r2SCAN+rVV10 run on monoclinic Tl3BiCl6 (space group P21/c) finished: ρ = 5.54 g/cm^3, formation energy with respect to competing phases = 29 meV atom⁻¹, cohesive energy = 2.98 eV/atom
r2SCAN+rVV10 run on Rb4Pt3Sb2 (space group P-3m1) finished: magnetization M = 0.00 Bohr magnetons per atom